Computed values

Formula, Functional, ΔEB(Si 2p) of the right atom [eV]
F–Si(O)–CH2–Si–F dimers at +2% strain, "VASP (PBE, half hole)", 1.27
Si(O)(O)–O–Si dimer capped with NC on the left and H on the right (+1% strain), "Quantum ESPRESSO (PBE, equivalent core)", 1.24